Calculated properties

r2SCAN gives Na2ScInSe4 (R-3m) a net spin moment of 0.00 Bohr magnetons per atom.
r2SCAN gives Hf3GeSi5 (Cmcm) a mean atomic volume of 16.5 Å³/atom.
r2SCAN gives La₂GaAl₃ (Fmmm, no. 69) a formation energy of -0.60 eV per atom.
r2SCAN predicts that In₅Os(BO₃)₆ (P1̄, no. 2) (remark: the magnetic order is undecided) has a max. atomic moment of 0.58 μ_B, a μ_0M_s of 0.04 T and a magnetic energy difference ΔE = E_other − EFM (lowest-energy other order) of 0.0 meV per magnetic atom.
r2SCAN gives the (100) Sr₄Cu₃Sb₄S₁₂ surface (P1, no. 1) (remark: on the S side of (100), O next to Sr, H to S) an activation barrier Ea for dissociative adsorption of H₂O(g) calculated with the r2SCAN functional of 0.20 eV, a r2SCAN H₂O* dissociation barrier of 0.98 eV, a H₂O dissociation TS energy (r2SCAN) of 0.2 eV and a dissociative chemisorption energy of H₂O with fragments on neighbouring sites at the r²SCAN level of -0.63 eV.
an independent-particle absorption spectrum (r2SCAN, shifted to HSE06's gap) predicts that Na₃GaSiO₅ (Pna2₁, no. 33) (gap: HSE06, wavelength: 589, thickness: 500) has a calculated optical absorption edge minus bandgap of 0.19 eV, an index of refraction n for 589 nm light of 1.60 and a birefringence (λ = 589 nm) of 0.017.
HSE06+D3 gives LiHgCdInS₄ (P2/m, no. 10) a net spin moment of 0.00 Bohr magnetons per atom.
r2SCAN predicts that Fe₂Co₉Ru (P3̄m1, no. 164) has a formation energy of 0.03 eV per atom.
r2SCAN predicts that SmTa26C27 (P-3m1) (remark: 4f levels left out) has a calculated E_gap of 0.00 eV.
r2SCAN predicts that H₃P₇O₉ (P1, no. 1) has a crystal density of 1.62 g/cm^3 and a cohesion energy of 4.40 eV per atom.
r2SCAN+rVV10 predicts that K2Yb7 (P-3m1) has a crystal density of 5.99 g/cm^3, a cohesion energy of 1.84 eV per atom and an electronic density of states at the Fermi level N(EF) of 0.959 per eV per atom.
r2SCAN+U predicts that Ca₂NiV₂O₉ (P2₁/m, no. 11) has a decomposition energy (negative if stable) of 89 meV/atom.
r2SCAN gives CsIr₂Al₉ (P4/mbm, no. 127) a crystal density of 4.79 g/cm^3, a decomposition energy (negative if stable) of 123 meV/atom, a cohesion energy of 4.32 eV per atom and an electronic density of states at the Fermi level N(EF) of 0.37 per eV per atom.
r2SCAN predicts that the (0001) surface of InSe (P-3m1) has a γ_surf of 0.03 J m⁻².
r2SCAN gives a neutral Sc-site vacancy in ScH₂Br (P2₁/c, no. 14) a change in net magnetic moment per vacancy of 1 μ_B.
r2SCAN gives Heusler Co2MnSi (Fm-3m) a bulk modulus of 238 GPa.
r2SCAN gives Ca₂CrRe₂O₁₂ (C2/c, no. 15) a calculated minimum vertical gap between the valence and conduction bands of 3.06 eV.
r2SCAN gives Ni₂FeTl (P4/nmm, no. 129) (remark: the magnetic order is undecided) a net spin moment of 0.97 Bohr magnetons per atom.
r2SCAN gives Cs₃SbO₃(O₂) (P2₁2₁2₁, no. 19) (spin-unpolarized) a mean atomic volume of 23.1 Å³/atom.
In experiments on TaGe2 (CrSi2 type, P6222), the density is 11.28 g/cm³ (pycnometric). LDA predicts that tantalum digermanide (TaGe₂) (Pnma, no. 62) has a crystal density of 11.13 g/cm^3, a decomposition energy (negative if stable) of 80 meV/atom and an electronic density of states at the Fermi level N(EF) of 0.45 per eV per atom.
In the lab, V2O5(H2O)3 (navajoite) shows a density of 2.56 g/cm³. r2SCAN+rVV10 predicts that V₂O₅·3H₂O (C2, no. 5) has a crystal density of 2.37 g/cm^3, a decomposition energy (negative if stable) of 24 meV/atom and a cohesion energy of 4.59 eV per atom.
r2SCAN gives Hf₂ZrNbMoC₅ (P6₃mc, no. 186) an elastic shear modulus of 196 GPa and a Young's modulus of 477 GPa.
When NiO (Fm-3m) is measured, the density is 6.67 g/cm³ (cubic, 298 K) and the cohesive energy is 4.8 eV per atom. r2SCAN+rVV10 predicts that NiO (Fm-3m) has a crystal density of 6.94 g/cm^3 and a cohesion energy of 5.09 eV per atom.
r2SCAN+rVV10 gives HgTe (P3221) a net spin moment of 0.00 Bohr magnetons per atom.